[RPBE//rev-vdW-DF2] CHNH2_ad → CNH2_ad + H_ad on RhSi(011) (MnP-type, Si-terminated, axes b < a < c) (remark: not checked against measurements): reaction energy relative to isolated adsorbed species, without coadsorbate interactions = 0.57 eV
[HSE06 on r²SCAN geometries] F-43m GaAs with [C_Ga] = 1.4×10²¹ cm⁻³ (6.25% of Ga sites), periodic neutral impurities, r2SCAN lattice of the undoped host, spin-orbit coupling neglected (remark: not checked against measurements; its carriers are neither clearly free nor bound; the conduction band edge is ill-defined): lowest majority-spin CBM sublevel shift (doped minus undoped) = -0.916 eV, spectral weight of the lowest sublevel of the split conduction band edge (majority spin) = 55 %, shift ΔE of the second-lowest CBM-derived majority-spin level upon doping = 0.716 eV, spectral weight of the second-lowest level into which the conduction band edge splits (majority spin) = 37 %
[HSE] ZnO (wurtzite), La content 8.33% of cation sites, compensating cation vacancies 4.17% of cation sites, stress-free, Zn42La4O48 SQS supercell, one configuration (remark: this method missed its lab check): calculated VBM–CBM gap (counting any defect levels) = 2.82 eV
[r²SCAN + Boltzmann transport with electron-phonon scattering] Hf2Ag intermetallic (space group I4/mmm) (remark: this method missed its lab check): phonon-limited electrical resistivity along a at 295 K = 17.8 μΩ cm, phonon-limited electrical resistivity along c at 295 K = 18.6 μΩ cm, phonon-limited resistivity 3/Tr(σ) at 295 K = 18.1 μΩ cm, EMFP at 295 K (ρλ product / phonon-limited resistivity) = 11.7 nm
[transition-state theory on ωB97M-V//r²SCAN+rVV10 with a CCSD(T) cluster correction] α-cristobalite SiO2(101) with 4.9 single silanols per nm², reaction O-SiMe3* + N2O → O-SiMe2(OMe)* + N2 (oxidant's insertion; following O-H* + SiMe3(NMe2) → O-SiMe3* + HNMe2; the grafted Si is bonded to one O of the surface), 1.63 nm² cell (remark: not checked against measurements): log10 of the rate in s⁻¹ per unoccupied site for gas-phase reactant at 1 Torr crossing the barrier at 100 °C = -31.0, log10 of the rate in s⁻¹ per unoccupied site for gas-phase reactant at 1 Torr crossing the barrier at 200 °C = -24.0, log10 of the rate in s⁻¹ per unoccupied site for gas-phase reactant at 1 Torr crossing the barrier at 300 °C = -19.4, log10 of the rate in s⁻¹ per unoccupied site for gas-phase reactant at 1 Torr crossing the barrier at 400 °C = -16.2, log10 of the rate constant in s⁻¹ from the adsorbed state at 100 °C = -24.9, log10 of the rate constant in s⁻¹ from the adsorbed state at 200 °C = -17.1
[PBEsol (partly with r²SCAN force constants) + T-matrix and Boltzmann transport] zinc-blende boron monophosphide, magnesium-on-boron substitution (Mg_B), q = -1, without phonon-carrier scattering (remark: the same calculation in r2SCAN missed its lab check on dopants that give free carriers): concentration of defects at which the phonon thermal conductivity at room temperature falls by 10% = 1.5e+18 cm⁻³, concentration of defects at which the phonon thermal conductivity at room temperature falls by 50% = 3.2e+19 cm⁻³
[PBEsol ΔSCF on r²SCAN+rVV10 geometries] bare Mo(110), C atom (bonded to H, 2 C and Hf; one of 5 alike) of intact adsorbed HfCp(NMe2)3, coverage 0.89 per nm² (remark: its lab check passed, but had no case like this; the hole is probably overscreened in this small cell; a charge-transfer final state, so the main line may lie higher): binding energy of the C 1s photoemission line (zero at the Fermi level, calibrated using one measured line) = 285.28 eV
[r²SCAN ΔSCF] amorphous phase of In-Ga-Zn-O with 1:3:2 cation stoichiometry, O atom (neighbours Ga at 1.83 Å (which has 4 O), Ga at 1.84 Å (5 O), Zn at 1.98 Å (4 O); 3.17 Å from the defect) at an O vacancy holding one H (charge +1; as H on metal; the missing O was bonded to 1 In and 2 Ga; nearest metals Ga at 1.8 Å, In at 2.1 Å, Ga at 2.8 Å, Ga at 3.2 Å and Ga at 3.2 Å) (remark: not checked against measurements; a learned potential made the glass; without the cell's charged background, about 0.2 eV higher per unit of positive charge): O 1s binding energy relative to the average for oxygen in the defect-free film = 0.24 eV
[CCSD(T)//ωB97X-D3(BJ)] the gas-phase dissociation XeF3 → XeF2 + F (remark: not checked against measurements): bond dissociation energy at 0 K = 0.03 eV
[harmonic transition-state theory on rev-vdW-DF2] H2(ads) → 2 H(ads) on Rh(111) with 6.0 preadsorbed I atoms per nm², A = 1.01 nm² (remark: this method missed its lab check on clean surfaces' barriers): log10 of the rate constant of the forward reaction in s⁻¹ at 200 °C = 12.8, log10 of the rate constant of the forward reaction in s⁻¹ at 300 °C = 12.8, log10 of the rate constant of the forward reaction in s⁻¹ at 400 °C = 12.8, lg(k_rev/s⁻¹) at 300 °C, site-normalised, unit coverages = 10.8, log10 of the reactive sticking probability at 300 °C, assuming no blocking by the layer = 0.0
[HSE06 on r²SCAN geometries] amorphous phase of In-Ga-Zn-O with 3:1:2 cation stoichiometry, In atom (neighbours O at 2.06, 2.10, 2.13 and 2.19 Å; nearest metal Ga at 2.78 Å; 1.98 Å from the defect) at an O vacancy (charge +1; the missing O was bonded to 1 In, 1 Ga and 2 Zn; nearest metals Ga at 1.8 Å, In at 2.0 Å, Zn at 2.6 Å, Zn at 2.8 Å and Zn at 2.9 Å) (remark: a learned potential made the glass; the structure isn't a minimum in HSE06; this form is never the stable one in HSE06): l = 0 component of the spin population in the atom's PAW augmentation sphere = 0.034 electrons, p-electron spin moment of the atom within its PAW sphere = 0.045 electrons, local d spin magnetization in the PAW sphere = 0.023 electrons
[r²SCAN with a full core hole] amorphous phase of In-Ga-Zn-O with 2:1:2 cation stoichiometry, O atom (neighbours Zn at 1.95 Å (which has 4 O), In at 2.08 Å (5 O), Ga at 2.15 Å (5 O), Zn at 2.18 Å (5 O)), pristine structure from quench run 2, 1 eV line broadening, absolute energy scale set by the measured peak of ZnO (remark: not checked against measurements; a learned potential made the glass): absolute height of the 1st of 4 peaks in the oxygen K-edge absorption spectrum = 0.78 Mb, oxygen K-edge photoabsorption cross section at peak 2 of 4 = 0.82 Mb, oxygen K-edge X-ray absorption cross section at peak 3 of 4 = 0.76 Mb, O K-edge XAS peak cross-section (peak 4 of 4) = 0.39 Mb